Q: What does rev-vdW-DF2 on r2SCAN+rVV10 geometries give for one He atom in amorphous SiBCN containing 8 atomic percent hydrogen (modeled as Si28B24N54C8H10) (remark: not checked against measurements; the glass is a bond-switching model)?
A: The median activation energy of permeability for 5 model cells (peak of the lowest-barrier path across the glass, gas-phase reference) is 0.31 eV and the median of ETS − E_min for diffusion over 5 cells (TS: highest point of the easiest path through the glass, min: lowest-energy site) is 0.37 eV.

Task: estimate the PBE0-D3(BJ) on r2SCAN+rVV10 geometries result for one Xe atom in B- and P-doped silica glass with B:P:Si = 3:2:14 (simulated as Si28B6P4O75) (remark: not checked against measurements; the glass is a bond-switching model; in some cells a lower path may be missing, or counted from a lower form of the glass).
Answer: median activation energy of permeability for 5 model cells (peak of the lowest-barrier path across the glass, gas-phase reference) 2.46 eV and median of ETS − E_min for diffusion over 5 cells (TS: highest point of the easiest path through the glass, min: lowest-energy site) 2.49 eV

Q: What does r2SCAN+rVV10 give for one Xe atom in amorphous Si36F8O68 representing fluorosilicate glass (SiOF) with 7 at.% F (remark: not checked against measurements; the glass is a bond-switching model)?
A: The median activation energy of permeability for 5 model cells (peak of the lowest-barrier path across the glass, gas-phase reference) is 1.42 eV, the E_top − E_gas for permeation, ZPE included (highest point of the easiest path through the glass above the free-gas level, 5-cell median) is 1.43 eV, the median of ETS − E_min for diffusion over 5 cells (TS: highest point of the easiest path through the glass, min: lowest-energy site) is 1.66 eV and the median ZPE-corrected diffusion barrier over 5 cells, from the most stable site to the highest point of the easiest path through the amorphous network is 1.66 eV.

Q: What does PBE0-D3(BJ) on r2SCAN+rVV10 geometries give for one CO2 molecule in amorphous SiOCN with 11% H (modelled as Si40O40N18C10H14) (at one cell's bottleneck, in a ring of 8 Si, 1 C, 1 N and 6 O atoms, centred 1.93 Å from the nearest atom of the undisturbed glass, closest contact O to O 2.40 Å) (remark: not checked against measurements; the glass is a bond-switching model; for the intact gas, which may also react with the glass)?
A: The permeation barrier (highest point on the lowest-barrier path through the glass, relative to the free gas) is 1.78 eV and the activation energy for diffusion, from the most stable site to the top of the easiest path through the glass is 2.27 eV.